Computed values

compound, space group, theory, result
MnPaGe2O8, I-4m2, r2SCAN+U, interband imaginary permittivity ε″ at 3 eV 0.24; interband imaginary permittivity ε″ at 5 eV 4.9
titanium diselenide, R-3m, r2SCAN+rVV10, interband imaginary permittivity ε″ at 0.5 eV 2.7; interband imaginary permittivity ε″ at 0.75 eV 10; interband imaginary permittivity ε″ at 1 eV 12; interband imaginary permittivity ε″ at 1.25 eV 12; interband imaginary permittivity ε″ at 1.5 eV 31; interband imaginary permittivity ε″ at 2 eV 6.8
Cu3MgFe4O12, Im-3, r2SCAN+U, interband imaginary permittivity ε″ at 3 eV 6.9; interband imaginary permittivity ε″ at 5 eV 3.5
Y3Te4, C2/m, r2SCAN+rVV10, interband imaginary permittivity ε″ at 0.5 eV 1.3; interband imaginary permittivity ε″ at 0.75 eV 2.7; interband imaginary permittivity ε″ at 1 eV 2.5; interband imaginary permittivity ε″ at 1.25 eV 0.80; interband imaginary permittivity ε″ at 1.5 eV 0.57; interband imaginary permittivity ε″ at 2 eV 1.0
Ir2ZrGa, I4/mmm, r2SCAN, interband imaginary permittivity ε″ at 3 eV 23; interband imaginary permittivity ε″ at 5 eV 15
Sr6In5Ga, Cmmm, r2SCAN, interband imaginary permittivity ε″ at 3 eV 5.0; interband imaginary permittivity ε″ at 5 eV 4.4
La2Ni4RhGe3, P-4m2, r2SCAN, interband imaginary permittivity ε″ at 3 eV 11; interband imaginary permittivity ε″ at 5 eV 7.9
Sc4HfZn5, P4/mmm, r2SCAN, interband imaginary permittivity ε″ at 0.5 eV 16; interband imaginary permittivity ε″ at 0.75 eV 5.7; interband imaginary permittivity ε″ at 1 eV 11; interband imaginary permittivity ε″ at 1.25 eV 19; interband imaginary permittivity ε″ at 1.5 eV 23; interband imaginary permittivity ε″ at 2 eV 19
LaTi4N6, Cmcm, r2SCAN, interband imaginary permittivity ε″ at 3 eV 13; interband imaginary permittivity ε″ at 5 eV 9.0
TiV3, Fm-3m, r2SCAN, interband imaginary permittivity ε″ at 3 eV 21; interband imaginary permittivity ε″ at 5 eV 7.6
Sr2GaSi, P2_1/m, r2SCAN, interband imaginary permittivity ε″ at 0.5 eV 3.2; interband imaginary permittivity ε″ at 0.75 eV 7.0; interband imaginary permittivity ε″ at 1 eV 7.7; interband imaginary permittivity ε″ at 1.25 eV 10; interband imaginary permittivity ε″ at 1.5 eV 12; interband imaginary permittivity ε″ at 2 eV 16
BaAgN, C2/m, r2SCAN+rVV10, interband imaginary permittivity ε″ at 3 eV 4.1; interband imaginary permittivity ε″ at 5 eV 3.3
ZrTaAu, P4/nmm, r2SCAN, interband imaginary permittivity ε″ at 0.5 eV 48; interband imaginary permittivity ε″ at 0.75 eV 32; interband imaginary permittivity ε″ at 1 eV 21; interband imaginary permittivity ε″ at 1.25 eV 21; interband imaginary permittivity ε″ at 1.5 eV 21; interband imaginary permittivity ε″ at 2 eV 18
Sr2InN, Cmcm, r2SCAN+rVV10, interband imaginary permittivity ε″ at 3 eV 8.7; interband imaginary permittivity ε″ at 5 eV 3.3
WMo9, P4/mmm, r2SCAN, interband imaginary permittivity ε″ at 3 eV 25; interband imaginary permittivity ε″ at 5 eV 22
Sc4Rh7Si6, Im-3m, r2SCAN, interband imaginary permittivity ε″ at 0.5 eV 35; interband imaginary permittivity ε″ at 0.75 eV 14; interband imaginary permittivity ε″ at 1 eV 11; interband imaginary permittivity ε″ at 1.25 eV 13; interband imaginary permittivity ε″ at 1.5 eV 15; interband imaginary permittivity ε″ at 2 eV 24
Mg2Hf2Rh3, R-3m, r2SCAN, interband imaginary permittivity ε″ at 0.5 eV 63; interband imaginary permittivity ε″ at 0.75 eV 42; interband imaginary permittivity ε″ at 1 eV 26; interband imaginary permittivity ε″ at 1.25 eV 20; interband imaginary permittivity ε″ at 1.5 eV 19; interband imaginary permittivity ε″ at 2 eV 19
Ni2RhTe4, Imma, r2SCAN, interband imaginary permittivity ε″ at 3 eV 11; interband imaginary permittivity ε″ at 5 eV 7.1
CrMn6Ge6, P6/mmm, r2SCAN, interband imaginary permittivity ε″ at 3 eV 16; interband imaginary permittivity ε″ at 5 eV 12
HfAgIn2, P4/mmm, r2SCAN, interband imaginary permittivity ε″ at 3 eV 13; interband imaginary permittivity ε″ at 5 eV 12
SrPdGa, P-6m2, r2SCAN, interband imaginary permittivity ε″ at 0.5 eV 49; interband imaginary permittivity ε″ at 0.75 eV 15; interband imaginary permittivity ε″ at 1 eV 9.2; interband imaginary permittivity ε″ at 1.25 eV 18; interband imaginary permittivity ε″ at 1.5 eV 18; interband imaginary permittivity ε″ at 2 eV 5.8
Pd2RuSe2, Ibam, r2SCAN, interband imaginary permittivity ε″ at 3 eV 13; interband imaginary permittivity ε″ at 5 eV 5.6
La4Ni3Zn, Pmm2, r2SCAN, interband imaginary permittivity ε″ at 3 eV 12; interband imaginary permittivity ε″ at 5 eV 4.7
Ti2RuIr, P4/mmm, r2SCAN, interband imaginary permittivity ε″ at 3 eV 28; interband imaginary permittivity ε″ at 5 eV 16